Computed values

| compound | functional | remark | thermodynamic threshold energy at 0 K [eV] |
|---|---|---|---|
| the gas-phase dissociative electron attachment e⁻ + Si(NMe2)2 → Si(NMe2)⁻ + NMe2 | r²SCAN-D4//ωB97X-D3(BJ) | not checked against measurements; a ground state's spin is unsure | 2.96 |